First-principles data

RuO4 adsorbate on an unpassivated Si0.5Ge0.5(100) substrate, p(2×2) buckled-dimer reconstruction, not dissociated, surface concentration 0.82E14 cm-2 / r²SCAN+rVV10 (remark: not fully relaxed; partly dissociated, with a bond stretched by over 18%; the gap nearly closes, so it's sensitive to the cell and method; one random arrangement of the alloy; at best metastable, as a reacted form is lower in r2SCAN+rVV10) / shortest O_ads–Ge_surf bond distance 1.83 Å / shortest O_ads–Si_surf bond distance 1.63 Å / largest change in ruthenium-oxygen bond length on adsorption 0.332 Å